Q: What does HSE06 on r2SCAN geometries give for a Ga atom (bonded to 5 O; 3.72 Å from the defect) at interstitial H (charge +1; as a hydroxyl; nearest metals Zn at 2.4 Å, Zn at 2.4 Å, In at 2.5 Å, Ga at 2.6 Å and Ga at 2.9 Å) in a-InGaZnO4 cooled at a rate of 3 × 10¹² K/s (remark: such values missed their lab check; a learned potential made the glass; includes a lasting rearrangement of the glass)?
A: The quadrupole coupling C_Q of ⁷¹Ga is -7.6 MHz.